Computed values

r2SCAN gives the neutral Nb self-interstitial in Nb$_{3}$C$_{2}$ (R-3c, no. 167) (40-atom supercell, C-rich conditions) a defect formation energy of 7.2 eV.
PET-OMAD-S (machine-learned potential) predicts that neutral Ti on the Zr site (site 2 of 2) in HfZr$_{2}$Ti$_{2}$N$_{5}$ (I4mm, no. 107) (50-atom supercell, referenced to the pure elements) has a defect formation energy of 0.0 eV.
PET-OMat-S+D3(BJ) (machine-learned potential) predicts that a neutral Sr-on-I antisite in KSrBrI2 (Cmcm) (30-atom cell, from the pure elements) has a defect formation energy of 5.2 eV.
HSE06 gives a neutral As-on-Ga antisite (site 4 of 4) in InGa4P4As (R3m) (30-atom cell, from the pure elements) a defect formation energy of 2.7 eV.
r2SCAN predicts that neutral interstitial H in Au$_{3}$InSnBi (R3, no. 146) (24-atom supercell, referenced to the pure elements) (remark: doubtful: it includes the strain energy of another functional's geometry) has a defect formation energy of 0.8 eV.
PBEsol predicts that a neutral vacancy on the Sb sublattice (site 2 of 3) in La$_{4}$Ni$_{3}$Sb$_{8}$ (Fmm2, no. 42) (30-atom supercell, referenced to the pure elements) has a defect formation energy of 1.3 eV.
GAM gives the neutral Al self-interstitial in Ga$_{2}$Al (P4/mmm, no. 123) (54-atom supercell, Ga-rich conditions) (remark: doubtful: it includes the strain energy of another functional's geometry) a defect formation energy of 0.8 eV.
r2SCAN predicts that neutral Sc on the Ga site (10-fold site) in ScPt$_{2}$Ga$_{7}$ (I4/mmm, no. 139) (30-atom supercell, referenced to the pure elements) has a defect formation energy of -1.3 eV.
r2SCAN gives a neutral vacancy on the N sublattice in Zr$_{2}$GaN (R3m, no. 160) (28-atom supercell, referenced to the pure elements) a defect formation energy of 4.7 eV.
PET-OMat-S (machine-learned potential) gives a neutral vacancy on the Ga sublattice (site 4 of 4) in In$_{2}$Ga$_{2}$P$_{3}$As (P1, no. 1) (32-atom supercell, referenced to the pure elements) a defect formation energy of 3.5 eV.
r2SCAN+rVV10 predicts that neutral interstitial N in Hf$_{3}$CrAl$_{2}$C$_{2}$ (P3m1, no. 156) (32-atom supercell, referenced to the pure elements) has a defect formation energy of -1.9 eV.
rVV10 gives a neutral vacancy on the Hf sublattice (13-fold site) in Hf$_{6}$MnSn$_{2}$ (P-62m, no. 189) (27-atom supercell, referenced to the pure elements) (remark: doubtful: it includes the strain energy of another functional's geometry) a defect formation energy of 1.9 eV.
BLYP gives a neutral vacancy on the Sr sublattice (14-fold site) in Sr$_{3}$CaZn$_{2}$ (P4/mmm, no. 123) (24-atom supercell, referenced to the pure elements) (remark: doubtful: it includes the strain energy of another functional's geometry) a defect formation energy of 1.7 eV.
MACE-MPA-0 (machine-learned potential) predicts that a neutral Zn-on-Ni antisite (site 1 of 2) in MnNi6Zn (P-6m2) (24-atom cell, from the pure elements) has a defect formation energy of -0.2 eV.
PBEsol predicts that a neutral vacancy on the C sublattice (site 2 of 6) in Ta$_{3}$MoSi$_{2}$C$_{6}$ (P3m1, no. 156) (48-atom supercell, referenced to the pure elements) has a defect formation energy of 0.6 eV.
MACE-MPA-0 (machine-learned potential) gives neutral Ga on the Ti site in TiZnGa (P-6m2, no. 187) (36-atom supercell, referenced to the pure elements) a defect formation energy of 1.4 eV.